Compound & Space group & Theory & Result \\
\hline
Br$_{4}$LiPt & P2$_{1}$/c & r²SCAN+rVV10 & electron mass (along b) 3.9 m_e; electron mass (along a) 13 m_e; electron mass (normal to the ab plane) 36 m_e \\
Bi$_{2}$LaZn & I4/mmm & r²SCAN+rVV10 & permittivity at 633 nm (ε1) 5.3; permittivity at 633 nm (ε2) 24 \\
C$_{2}$H$_{6}$BiN$_{9}$OS & P-1 & r²SCAN+rVV10 & elastic constant (C24) 1.1 GPa; elastic constant (C25) -0.9 GPa; elastic constant (C26) 3.4 GPa; elastic constant (C34) -6.1 GPa; elastic constant (C35) -2.1 GPa; elastic constant (C36) -0.3 GPa \\
NpO$_{5}$Ta & C2/c & r²SCAN+U & volume 14 Å³ per atom \\